| Crystal | Space group | Method | Remark | Result |
|---|---|---|---|---|
| ZrSi2C3 | Pmm2 | DFT (r2SCAN) | - | lowest Γ-point phonon frequency excluding acoustic modes (imaginary reported as negative) 99.38 1/cm; mean phonon thermal conductivity κph at a temperature of 300 K 35.13 W m-1 K-1; direction-averaged lattice contribution to the thermal conductivity at 300 K with every element isotopically pure 38.11 W m-1 K-1 |
| tetragonal Au₂Ta₃ | No. 139 | DFT (PBEsol) | - | elastic stiffness constant C33 313.0 GPa; elastic stiffness constant C44 95.06 GPa; Hill-averaged Poisson ratio 0.339; vL (polycrystal) 4.210 km s⁻¹; vt (polycrystal) 2.076 km s⁻¹; θD from elastic constants 268.7 K |
| tetragonal Ti₂ZrScAs₂ | No. 107 | DFT (LDA) | - | enthalpy of formation -1.1 eV/atom |
| trigonal Al₂GaN₃ | No. 164 | DFT (PBEsol) | without LO-TO splitting | maximum zone-center phonon frequency (no LO-TO splitting) 762 1/cm |